Formula & System & Theory & Remark & Result \\
\hline
decomposition Al(CH$_3$)$_2$Cl$_2$* → Al(CH$_3$)Cl$_2$* + CH$_3$* on CuAl(001) in its η2 phase (Al/Cu-terminated, axes b < c < a) & - & harmonic transition-state theory on rev-vdW-DF2 & this method missed its lab check on barriers & log10 of the forward rate constant in s⁻¹ (200 °C) 7.2; log10 of the forward rate constant in s⁻¹ (300 °C) 7.9; log10 of the forward rate constant in s⁻¹ (400 °C) 8.4; log10 of the backward rate constant in s⁻¹ (300 °C, per site at unit coverages) 3.4 \\
the reaction Cu(cyclo[CCHCHCHCH])* → Cu* + cyclo[CCHCHCHCH]* on Al/Cu-terminated θ-CuAl2(101) & - & harmonic transition-state theory on rev-vdW-DF2 & this method missed its lab check on barriers & log10 of the forward rate constant in s⁻¹ (200 °C) 6.8; log10 of the forward rate constant in s⁻¹ (300 °C) 7.9; log10 of the forward rate constant in s⁻¹ (400 °C) 8.6; log10 of the backward rate constant in s⁻¹ (300 °C, per site at unit coverages) 6.8 \\
surface step Ru(hfac)* + H* → Ru* + Hhfac* on Ru(0001) & Hhfac: hexafluoroacetylacetone (enol), hfac: hexafluoroacetylacetonate & harmonic transition-state theory on rev-vdW-DF2 & this method missed its lab check on barriers; the barrier may be far too high, as the path may not begin at the reactant's lowest pose; an earlier saddle may be higher & log10 of the forward rate constant in s⁻¹ (200 °C, per site at unit coverages) -1.1; log10 of the forward rate constant in s⁻¹ (300 °C, per site at unit coverages) 1.5; log10 of the forward rate constant in s⁻¹ (400 °C, per site at unit coverages) 3.4; log10 of the backward rate constant in s⁻¹ (300 °C, per site at unit coverages) 5.2 \\
the reaction SiH3CH3* → SiH2CH3* + H* on Si-terminated Mo3Si(110) precovered with 5.9 I per nm² & 1.35 nm² cell & harmonic transition-state theory on RPBE//rev-vdW-DF2 & the layer rearranges into a higher form than its reference, and a lower one may exist; getting through the layer probably has a higher barrier; the reactant is unbound in this method, so this means little & log10 of the forward rate constant in s⁻¹ (200 °C) -1.1; log10 of the forward rate constant in s⁻¹ (300 °C) 0.9; log10 of the forward rate constant in s⁻¹ (400 °C) 2.3 \\
the reaction Rh(acac)(CO)2* → Rh(CO)2* + acac* on Rh(111) precovered with 6.4 CH3 per nm² & 1.57 nm² cell, acac: acetylacetonate & harmonic transition-state theory on rev-vdW-DF2 & this method missed its lab check on clean surfaces' barriers; DFT didn't follow the whole path; may be too fast, as any rise to the separated fragments isn't counted & log10 of the forward rate constant in s⁻¹ (200 °C) -18.3; log10 of the forward rate constant in s⁻¹ (300 °C) -13.2; log10 of the forward rate constant in s⁻¹ (400 °C) -9.6 \\
reaction between the adsorbates Al(N(CH$_3$)$_2$) and H that leaves one Al adatom and surface-bound HN(CH$_3$)$_2$ on RuAl(110) terminated by aluminum and ruthenium & - & harmonic transition-state theory on RPBE//rev-vdW-DF2 & the saddle is only one stage's, and another may be higher; DFT didn't follow the whole path & log10 of the forward rate constant in s⁻¹ (200 °C, per site at unit coverages) -4.6; log10 of the forward rate constant in s⁻¹ (300 °C, per site at unit coverages) -1.6; log10 of the forward rate constant in s⁻¹ (400 °C, per site at unit coverages) 0.5; log10 of the backward rate constant in s⁻¹ (300 °C, per site at unit coverages) 7.4 \\
loss of one H atom from adsorbed CH$_3$CH$_2$OH to the Ir(111) surface, leaving CH$_3$CH$_2$O* and H*, at a chlorine precoverage of 7.8 atoms per nm² & lateral cell area: 1.03 nm² & harmonic transition-state theory on RPBE//rev-vdW-DF2 & the layer rearranges into a higher form than its reference, and a lower one may exist; the search may have missed a lower arrangement of the layer; the reactant is unbound in this method, so this means little & log10 of the forward rate constant in s⁻¹ (200 °C) -1.3; log10 of the forward rate constant in s⁻¹ (300 °C) 1.1; log10 of the forward rate constant in s⁻¹ (400 °C) 2.9 \\
H$_2$O* + I* → HI* + OH* over Mo(321) at an I precoverage of 6.3 per nm² & lateral cell area: 1.11 nm² & harmonic transition-state theory on RPBE//rev-vdW-DF2 & - & log10 of the forward rate constant in s⁻¹ (200 °C, per site at unit coverages) -3.3; log10 of the forward rate constant in s⁻¹ (300 °C, per site at unit coverages) -0.7; log10 of the forward rate constant in s⁻¹ (400 °C, per site at unit coverages) 1.2 \\
elementary step C$_2$H$_2$* + * → CHC* + H* on NiAl(100) with Al termination & - & harmonic transition-state theory on optB88-vdW//rev-vdW-DF2 & the same calculation in rev-vdW-DF2 missed its lab check on barriers & log10 of the forward rate constant in s⁻¹ (200 °C) -1.1; log10 of the forward rate constant in s⁻¹ (300 °C) 1.4; log10 of the forward rate constant in s⁻¹ (400 °C) 3.2; log10 of the backward rate constant in s⁻¹ (300 °C, per site at unit coverages) 4.4; log10 of the reaction probability per collision from the gas (300 °C) 0.0 \\
reaction SiClF$_2$* → SiF$_2$* + Cl* on Si-terminated ZrSi$_2$(021) (axes c < a < b) & - & harmonic transition-state theory on rev-vdW-DF2 & this method missed its lab check on barriers & log10 of the forward rate constant in s⁻¹ (200 °C) 6.8; log10 of the forward rate constant in s⁻¹ (300 °C) 7.7; log10 of the forward rate constant in s⁻¹ (400 °C) 8.4; log10 of the backward rate constant in s⁻¹ (300 °C, per site at unit coverages) 2.8 \\
Si$_3$H$_8$* dissociation into SiH$_3$SiHSiH$_3$* and H* on Si-terminated TaSi$_2$(10$\bar{1}$2) with 7.9 preadsorbed Br atoms per nm² & lateral cell area: 1.53 nm² & harmonic transition-state theory on RPBE//rev-vdW-DF2 & the surface itself rearranges; an adsorbed state may be short-lived; it may split as it lands; the layer has a lower arrangement that the search missed; the layer rearranges into a higher form than its reference, and a lower one may exist; may include a further rebuilding of the surface; only an estimate, as no saddle converged; the reactant is unbound in this method, so this means little & log10 of the forward rate constant in s⁻¹ (200 °C) -17.3; log10 of the forward rate constant in s⁻¹ (300 °C) -12.3; log10 of the forward rate constant in s⁻¹ (400 °C) -8.8 \\
reaction Hf(N(CH3)2)2CpN* → Hf(N(CH3)2)CpN* + N(CH3)2* on Hf/N-terminated HfN(100) & - & harmonic transition-state theory on optB88-vdW//rev-vdW-DF2 & the same calculation in rev-vdW-DF2 missed its lab check on barriers & log10 of the forward rate constant in s⁻¹ (200 °C) 9.5; log10 of the forward rate constant in s⁻¹ (300 °C) 10.1; log10 of the forward rate constant in s⁻¹ (400 °C) 10.6; log10 of the backward rate constant in s⁻¹ (300 °C, per site at unit coverages) 5.4 \\